DFT results

formula	space group	case	method	remark	result
orthorhombic Ga$_{2}$AlNP$_{2}$	Imm2, no. 44	-	DFT-PBEsol	-	longitudinal sound velocity v$_{l}$ (polycrystalline) 6.809 km/s; polycrystalline transverse sound velocity 3.844 km/s; Debye temperature (elastic) 499.2 K
rhombohedral ordered Mg$_{0.6}$Zn$_{0.4}$Se	R-3m, no. 166	-	DFT-PBEsol	without LO-TO splitting	highest Γ-point phonon frequency 323 1/cm
rhombohedral TiVO$_{3}$	R3c, no. 161	-	optB88-vdW	not the ground state; doubtful: it includes the strain energy of another functional's geometry	formation energy referenced to the R-3c phases of V$_{2}$O$_{3}$ and Ti$_{2}$O$_{3}$ -19.42 meV/atom
cubic W$_{3}$Hg	Pm-3n, no. 223	lattice fixed to that of Ta$_{3}$Hg	DFT-HSE06	-	calculated energy band gap 0.0 eV